Computed values

Compound  System  Functional  Remark  Result
gaseous NiFCl  name: chlorofluoronickel  binary-encounter-Bethe (BEB) theory on Hartree-Fock orbitals with an ωB97M-V threshold  not checked against measurements  ⟨σ_ion v⟩ for Maxwellian electrons at kT_e = 2 eV 6.2e-17 m³/s
gaseous SiHF3  name: trifluorosilane  binary-encounter-Bethe (BEB) theory on G0W0 levels//ωB97X-D3(BJ)  not checked against measurements  ⟨σ_ion v⟩ for Maxwellian electrons at kT_e = 2 eV 1.1e-17 m³/s; ⟨σ_ion v⟩ for Maxwellian electrons at kT_e = 3 eV 2.2e-16 m³/s; ⟨σ_ion v⟩ for Maxwellian electrons at kT_e = 5 eV 2.8e-15 m³/s; ⟨σ_ion v⟩ for Maxwellian electrons at kT_e = 10 eV 2.4e-14 m³/s
gaseous BMe2(CH2Ph)  name: (benzyl)dimethylborane  binary-encounter-Bethe (BEB) theory on Hartree-Fock orbitals with an ωB97M-V threshold  not checked against measurements  ⟨σ_ion v⟩ for Maxwellian electrons at kT_e = 2 eV 7.1e-16 m³/s; ⟨σ_ion v⟩ for Maxwellian electrons at kT_e = 3 eV 5e-15 m³/s; ⟨σ_ion v⟩ for Maxwellian electrons at kT_e = 5 eV 3e-14 m³/s; ⟨σ_ion v⟩ for Maxwellian electrons at kT_e = 10 eV 1.6e-13 m³/s
gaseous In(SiH3)3  name: tris(silyl)indium  binary-encounter-Bethe (BEB) theory on G0W0 levels//ωB97X-D3(BJ)  not checked against measurements  ⟨σ_ion v⟩ for Maxwellian electrons at kT_e = 2 eV 8.3e-16 m³/s; ⟨σ_ion v⟩ for Maxwellian electrons at kT_e = 3 eV 6e-15 m³/s; ⟨σ_ion v⟩ for Maxwellian electrons at kT_e = 5 eV 3.5e-14 m³/s; ⟨σ_ion v⟩ for Maxwellian electrons at kT_e = 10 eV 1.6e-13 m³/s
gaseous MoMeCl  name: chloro(methyl)molybdenum  binary-encounter-Bethe (BEB) theory on G0W0 levels//ωB97X-D3(BJ)  not checked against measurements  ⟨σ_ion v⟩ for Maxwellian electrons at kT_e = 2 eV 7e-16 m³/s; ⟨σ_ion v⟩ for Maxwellian electrons at kT_e = 3 eV 4.7e-15 m³/s; ⟨σ_ion v⟩ for Maxwellian electrons at kT_e = 5 eV 2.5e-14 m³/s; ⟨σ_ion v⟩ for Maxwellian electrons at kT_e = 10 eV 1.1e-13 m³/s